Compound; Space group; System; Method; Remark; ⁹¹Zr nuclear quadrupole coupling constant (NQCC) [MHz]
monoclinic ZrO2; P21/c; Cl on O's site next to La on Zr's site, charge -1, spin 1/2, on the O site with 3 Zr at a mean 2.09 Å, about C1 symmetry, nucleus: Zr with 7 O at 2.06 to 2.30 Å, 3.09 Å from the atom with the most spin; r2SCAN on HSE06 geometries; not checked against measurements; 12.1